First-principles data

With r2SCAN, we obtain for tetragonal Ni₆GaAl (P4/mmm) a Ni 3d PDOS at EF (states/eV/Ni atom) of 0.55, a Ga 4s PDOS at EF (states/eV/Ga atom) of 0.10, a Ga 4p PDOS at EF (states/eV/Ga atom) of 0.15 and an Al 3p PDOS at EF (states/eV/Al atom) of 0.12.
With r2SCAN, we obtain for cubic VFe₂Ru (F4̄3m) a V 3d PDOS at EF (states/eV/V atom) of 0.40, a Fe 3d PDOS at EF (states/eV/Fe atom) of 0.31 and a Ru 4d PDOS at EF (states/eV/Ru atom) of 0.19.
With r2SCAN, we obtain for orthorhombic V₃Cr₂Ga₃ (Imm2) a V 3d PDOS at EF (states/eV/V atom) of 0.79, a Cr 3d PDOS at EF (states/eV/Cr atom) of 0.30, a Ga 4s PDOS at EF (states/eV/Ga atom) of 0.007 and a Ga 4p PDOS at EF (states/eV/Ga atom) of 0.094.
With r2SCAN, we obtain for cubic Ni₃ZnN (Pm3̄m) a Ni 3d PDOS at EF (states/eV/Ni atom) of 0.59, a Zn 3d PDOS at EF (states/eV/Zn atom) of 0.003 and a N 2p PDOS at EF (states/eV/N atom) of 0.40.
Calculations on Zn2InGa (Cmcm) with r2SCAN yield a Zn 3d PDOS at EF (states/eV/Zn atom) of 0.011, an In 5s PDOS at EF (states/eV/In atom) of 0.15, an In 5p PDOS at EF (states/eV/In atom) of 0.30, a Ga 4s PDOS at EF (states/eV/Ga atom) of 0.076 and a Ga 4p PDOS at EF (states/eV/Ga atom) of 0.44.
With r2SCAN, we obtain for orthorhombic Sc₂FeRhGa₄ (Amm2) a Sc 3d PDOS at EF (states/eV/Sc atom) of 0.54, a Fe 3d PDOS at EF (states/eV/Fe atom) of 0.76, a Rh 4d PDOS at EF (states/eV/Rh atom) of 0.33, a Ga 4s PDOS at EF (states/eV/Ga atom) of 0.022 and a Ga 4p PDOS at EF (states/eV/Ga atom) of 0.19.
With r2SCAN, we obtain for orthorhombic AgIn₂Ga₂ (Ibam) an Ag 4d PDOS at EF (states/eV/Ag atom) of 0.052, an In 5s PDOS at EF (states/eV/In atom) of 0.055, an In 5p PDOS at EF (states/eV/In atom) of 0.29, a Ga 4s PDOS at EF (states/eV/Ga atom) of 0.060 and a Ga 4p PDOS at EF (states/eV/Ga atom) of 0.38.
With r2SCAN, we obtain for tetragonal HfZr₂P₂ (P4/mbm) a Hf 5d PDOS at EF (states/eV/Hf atom) of 0.39, a Zr 4d PDOS at EF (states/eV/Zr atom) of 0.34 and a P 3p PDOS at EF (states/eV/P atom) of 0.065.
Calculations on tetragonal SrCo₂C₂ (I4/mmm) with r2SCAN yield a Sr 4d PDOS at EF (states/eV/Sr atom) of 0.12, a Co 3d PDOS at EF (states/eV/Co atom) of 0.29 and a C 2p PDOS at EF (states/eV/C atom) of 0.17.
With r2SCAN, we obtain for cubic Y₂Ni₆B (Fm3̄m) an Y 4d PDOS at EF (states/eV/Y atom) of 0.092, a Ni 3d PDOS at EF (states/eV/Ni atom) of 0.29 and a B 2p PDOS at EF (states/eV/B atom) of 0.35.
Calculations on Ag2PdSn (F-43m) with r2SCAN yield an Ag 4d PDOS at EF (states/eV/Ag atom) of 0.056, a Pd 4d PDOS at EF (states/eV/Pd atom) of 0.27, a Sn 5s PDOS at EF (states/eV/Sn atom) of 0.11 and a Sn 5p PDOS at EF (states/eV/Sn atom) of 0.52.
Calculations on tetragonal Ir₄CuAl₅ (P4/mmm) with r2SCAN yield an Ir 5d PDOS at EF (states/eV/Ir atom) of 0.30, a Cu 3d PDOS at EF (states/eV/Cu atom) of 0.047 and an Al 3p PDOS at EF (states/eV/Al atom) of 0.067.
Calculations on RaGa2 (P6/mmm) with r2SCAN yield a Ra 6d PDOS at EF (states/eV/Ra atom) of 0.56, a Ga 4s PDOS at EF (states/eV/Ga atom) of 0.005 and a Ga 4p PDOS at EF (states/eV/Ga atom) of 0.58.
With r2SCAN, we obtain for orthorhombic Ta₂NbPt₃ (Pmma) a Ta 5d PDOS at EF (states/eV/Ta atom) of 0.49, a Nb 4d PDOS at EF (states/eV/Nb atom) of 0.75 and a Pt 5d PDOS at EF (states/eV/Pt atom) of 0.27.
Calculations on SrLaIr4 (F-43m) with r2SCAN yield a Sr 4d PDOS at EF (states/eV/Sr atom) of 0.16, a La 5d PDOS at EF (states/eV/La atom) of 0.28, a La 4f PDOS at EF (states/eV/La atom) of 0.063 and an Ir 5d PDOS at EF (states/eV/Ir atom) of 1.38.
Calculations on tetragonal YB₂C (P4₂/mbc) with r2SCAN yield an Y 4d PDOS at EF (states/eV/Y atom) of 0.24, a B 2p PDOS at EF (states/eV/B atom) of 0.069 and a C 2p PDOS at EF (states/eV/C atom) of 0.071.
With r²SCAN+rVV10, we obtain for monoclinic Ba₈RhAu₂ (C2/m) a Ba 5d PDOS at EF (states/eV/Ba atom) of 0.83, a Rh 4d PDOS at EF (states/eV/Rh atom) of 0.11 and an Au 5d PDOS at EF (states/eV/Au atom) of 0.025.
Calculations on orthorhombic RbRhUSe₃ (Cmcm) with r²SCAN+rVV10 yield a Rh 4d PDOS at EF (states/eV/Rh atom) of 0.66, a U 6d PDOS at EF (states/eV/U atom) of 0.078, a U 5f PDOS at EF (states/eV/U atom) of 1.04 and a Se 4p PDOS at EF (states/eV/Se atom) of 0.095.
Calculations on cubic MgPd₂Cu (Fm3̄m) with r2SCAN yield a Pd 4d PDOS at EF (states/eV/Pd atom) of 0.073 and a Cu 3d PDOS at EF (states/eV/Cu atom) of 0.090.
Calculations on cubic Ti₂NbIr (Fm3̄m) with r2SCAN yield a Ti 3d PDOS at EF (states/eV/Ti atom) of 0.83, a Nb 4d PDOS at EF (states/eV/Nb atom) of 1.61 and an Ir 5d PDOS at EF (states/eV/Ir atom) of 0.38.
With r2SCAN, we obtain for tetragonal Ti₄Mn₃Ga (P4/mmm) a Ti 3d PDOS at EF (states/eV/Ti atom) of 0.47, a Mn 3d PDOS at EF (states/eV/Mn atom) of 0.48, a Ga 4s PDOS at EF (states/eV/Ga atom) of 0.006 and a Ga 4p PDOS at EF (states/eV/Ga atom) of 0.15.
With r2SCAN, we obtain for YRuGeSi (P21/m) an Y 4d PDOS at EF (states/eV/Y atom) of 0.49, a Ru 4d PDOS at EF (states/eV/Ru atom) of 0.37, a Ge 4s PDOS at EF (states/eV/Ge atom) of 0.024, a Ge 4p PDOS at EF (states/eV/Ge atom) of 0.18 and a Si 3p PDOS at EF (states/eV/Si atom) of 0.16.
Calculations on tetragonal La₂Ag (P4/mmm) with r2SCAN yield a La 5d PDOS at EF (states/eV/La atom) of 1.32, a La 4f PDOS at EF (states/eV/La atom) of 0.14 and an Ag 4d PDOS at EF (states/eV/Ag atom) of 0.067.
With r2SCAN, we obtain for Ni5ZnAl4 (P4/mmm) a Ni 3d PDOS at EF (states/eV/Ni atom) of 0.51, a Zn 3d PDOS at EF (states/eV/Zn atom) of 0.010 and an Al 3p PDOS at EF (states/eV/Al atom) of 0.24.